First-principles data

Formula  Symmetry  System  Functional  Remark  Result  experiment
SrS$_{2}$  I4/mcm  $\mathrm{P_{S}}$, 1 out of 16  r²SCAN  -  largest local spin magnetic moment μ$_{spin}$ 0.258 Bohr magnetons  -
Si$_{5}$C$_{3}$  P$\bar{4}$3m  -  PBE  doubtful: it includes the strain energy of another functional's geometry  enthalpy of formation 0.2 eV atom⁻¹  -
thortveitite-type In2Ge2O7  C2/m  (110) surface, 10.5 Å film  vdW-DF2  doubtful: it includes the strain energy of another functional's geometry  surface energy per unit area 0.6 J m⁻²  -
SnSi$_{2}$Ge$_{3}$  I$\bar{4}$m2  -  MACE-MPA-0 (machine-learned potential)  -  enthalpy of formation 0.1 eV atom⁻¹  -
inverse Heusler Mn$_{2}$RuSi  -  (110) face, 8.1 Å slab  PBEsol  doubtful  mean density of states in a window of roughly ±0.2 eV centred on E$_{F}$ 0.901 states/eV per atom; spin polarisation of the electronic states near the Fermi level 18.36 %; largest local spin magnetic moment μ$_{spin}$ 2.667 Bohr magnetons  -
YNbO$_{4}$  P2/c  -  r²SCAN  -  a 5.108 Å; unit-cell edge length b 5.432 Å; c-axis lattice parameter 5.313 Å; density 5.565 g/cm^3; mean distance to the closest neighbouring atom 1.969 Å; lattice angle β of the conventional cell 95.71 °  YNbO4 (β-fergusonite, C2/c): density = 5.57 g/cm³ (calculated from cell)
TiTaSi$_{4}$  C2/m  -  LAK  -  mean density of states in a window of roughly ±0.4 eV centred on E$_{F}$ 0.370 states/eV per atom  -
Ge3Si  R3m  (11-20) surface, 6.0 Å film, hydrogen-capped  LDA  -  theoretical min. direct gap 1.407 eV  -